{"formula": "gas-phase reaction ZnCl2(C2H4) → ZnCl2 + C2H4", "xc": "CCSD(T)//PBE0-D3(BJ)", "remark": "not checked against measurements; a ligand is only loosely held", "bond dissociation enthalpy at 298 K [kJ/mol]": 35.3}
{"formula": "wurtzite GaN with B on 8.33% of the cation sites", "case": "(0001) film at +1% biaxial strain, one quasi-random Ga44B4N48 cell", "xc": "r2SCAN+rVV10", "density [g/cm³]": 5.986, "effective polar phonon frequency (perpendicular to c) [cm-1]": 552, "effective polar phonon frequency (along c) [cm-1]": 532}
{"formula": "vacuum-separated ZrO₂ (1̄01) slab containing 8 cation layers and constructed from the monoclinic structure (space group P21/c)", "case": "2×1 cell, bare", "xc": "r2SCAN+rVV10", "remark": "the same calculation in HSE06 missed its lab check; the k-mesh can miss a band edge", "ionisation energy (from the bulk band edge, mean of both faces) [eV]": 6.68}
{"formula": "homogeneous gas-phase silylation step AlH(CH₃)₂ + SiH₄ → AlH(SiH₃)(CH₃) + CH₄", "xc": "ωB97M-V//ωB97X-D3(BJ)", "Eckart tunneling factor at the highest transition state (100 °C)": 4.9, "Eckart tunneling factor at the highest transition state (200 °C)": 2.4, "Eckart tunneling factor at the highest transition state (300 °C)": 1.8, "Eckart tunneling factor at the highest transition state (400 °C)": 1.5}
{"formula": "single-layer MoS₂ stacked on polar single-layer CuBiP₂S₆", "case": "2×2 on 1×1 cells, the polar layer strained to fit, the polar layer's dipole away from MoS2, which lies on its side without the Cu", "xc": "HSE06 on r2SCAN+rVV10 geometries", "remark": "not checked against measurements", "valence band maximum relative to the vacuum above (at Γ in the supercell's folded zone) [eV]": -6.317, "share of the valence band maximum on layer 1 from the bottom [%]": 7, "share of the valence band maximum on layer 2 from the bottom [%]": 93, "conduction band minimum relative to the vacuum above (at K in the supercell's folded zone) [eV]": -4.213, "share of the conduction band minimum on layer 1 from the bottom [%]": 0.00, "share of the conduction band minimum on layer 2 from the bottom [%]": 100}
{"formula": "GaInZnO₄", "sg": "R3m, No. 160", "case": "As incorporated on the O sublattice (AsO), on the 3a site with 1 Ga + 3 Zn neighbours at a mean 1.98 Å", "xc": "HSE", "remark": "the host's gap may be too narrow; not checked against measurements", "transition level above valence band (0/-1) [eV]": 2.52, "transition level below conduction band (0/-1) [eV]": 0.52}
{"formula": "adsorbate-free Ru(0001)", "case": "reaction Hf(NMe2)4 → Hf(NMe2)3* + NMe2* (dissociative adsorption), 1.01 nm² cell", "xc": "rev-vdW-DF2//r2SCAN+rVV10", "remark": "not checked against measurements", "adsorption energy before reaction (negative if bound) [eV]": -3.24, "reaction energy (from the separated reactants to the product) [eV]": -2.70, "reaction energy (from the separated reactants to the product, at the best site found) [eV]": -3.35}
{"formula": "Σ3 (110) twist grain boundary in diamond-cubic Ge", "xc": "HSE", "remark": "from thin grains and few k-points, so it can be tenths of an eV off", "calculated band gap [eV]": 0.69, "highest occupied level relative to the bulk valence band maximum [eV]": -0.08, "lowest empty level relative to the bulk conduction band minimum [eV]": -0.10}